At the RPBE//r2SCAN+rVV10 level, the etch step (*O)SiF3 + HF(g) + HF(g) → *OH + HF(g) + SiF4(g) (HF breaking the last Si-O back bond, with a second HF as the proton's relay; once the site has reacted with 1 HF) on hydroxylated α-quartz SiO2(0001) surface with a geminal silanol density of 9.7 OH/nm² (surface area of 1.44 nm² per cell) (remark: not checked against measurements) shows a co-adsorption energy of both molecules before reaction (negative if bound) of -0.34 eV.
At the rev-vdW-DF2//r2SCAN+rVV10 level, the etch step (*N)2(*NH)Si(CH3) + HF(g) + H2O(g) → (*N)2SiF(CH3)···*NH2 + H2O(g) (HF adding across the Si-N back bond (to *NH), with H2O as the proton's relay) on β-Si3N4(0001) with 6.0 NH2 and 6.0 NH per nm² (1.50 nm² cell) (remark: not checked against measurements; a proton is already shared or passed in the adsorbed state) shows a co-adsorption energy of both molecules before reaction (negative if bound) of -1.34 eV.